DFT results

r2SCAN run on non-crystalline In-Zn oxide of metal composition In:Zn = 5:1, 12 Zn atoms, defect-free, quenched sample 4 (remark: not checked against measurements; a learned potential made the glass) finished: mean initial-state Zn 1s binding-energy shift (of the 8 bonded to 4 O, relative to the mean of all) = -0.02 eV, mean initial-state Zn 1s binding-energy shift (of the 4 bonded to 5 O, relative to the mean of all) = 0.05 eV
r2SCAN run on amorphous In-Zn oxide (In:Zn = 1:1), 36 Zn atoms, defect-free, quenched sample 6 (remark: not checked against measurements; a learned potential made the glass) finished: mean initial-state Zn 1s binding-energy shift (of the 30 bonded to 4 O, relative to the mean of all) = 0.05 eV, mean initial-state Zn 1s binding-energy shift (of the 5 bonded to 5 O, relative to the mean of all) = -0.22 eV